Simulation summary

Within r2SCAN, CaLaAlO4 (space group I4mm, no. 107) is found to have an enthalpy of formation of -3.5 eV per atom.
Within r2SCAN+rVV10, Cd(NO3)Br (space group Cc, no. 9) is found to have an enthalpy of formation of -0.7 eV per atom.
As measured, LaF3 (P-3c1) has a formation enthalpy of -1700 kJ/mol (hexagonal, 298 K). LaF3 (space group P-3c1) was studied in r2SCAN, where its enthalpy of formation equals -4.5 eV per atom.
Within r2SCAN, MgHfRh2 (space group Fm-3m) is found to have an enthalpy of formation of -0.9 eV per atom.
CaMgPt2 (space group P4/mmm, no. 123) was studied in r2SCAN, where its enthalpy of formation equals -0.8 eV per atom.
Within r2SCAN+rVV10, AlGe2HTe (space group P3m1, no. 156) is found to have an enthalpy of formation of -0.1 eV per atom.
RbPb2F5 (space group Immm, no. 71) was studied in HSE06, where its enthalpy of formation equals -2.4 eV per atom.
LiMgNb3O9 (space group Cc) was studied in r2SCAN, where its enthalpy of formation equals -2.9 eV per atom.